Computed values

r²SCAN molecular dynamics run on bare Co(0001), recoil ejection of Co from the surface, kick 50° from the outward normal at a random open azimuth to the Co atom, which has 9 Co-Co bonds to the surface and is outermost, 0.63 nm² cell at 0 K, one trajectory after a recoil of 8.514 eV finished: Co kinetic energy perpendicular to the surface at 15.34 fs = 3.32 eV, Co kinetic energy perpendicular to the surface at 31.28 fs = 4.08 eV, Co kinetic energy perpendicular to the surface at 43.98 fs = 4.21 eV, Co kinetic energy perpendicular to the surface at 57.28 fs = 3.50 eV, Co kinetic energy perpendicular to the surface at 74.25 fs = 2.48 eV, Co kinetic energy perpendicular to the surface at 93.28 fs = 1.64 eV